First-principles data

- InGaZnO₄ in the amorphous phase, In atom (bonded to 6 O; 3.56 Å from the defect) at interstitial H (charge -1; as H on metal; nearest metals Zn at 1.7 Å, In at 1.9 Å, Zn at 2.4 Å, In at 3.1 Å and Ga at 3.5 Å): r2SCAN meta-GGA (remark: such values missed their lab check, which had only other elements; a learned potential made the glass; usually not the lowest form at this charge; the sign means little, as η is near 1) ¹¹⁵In NMR quadrupolar coupling parameter C_Q -152 MHz, η_Q 0.91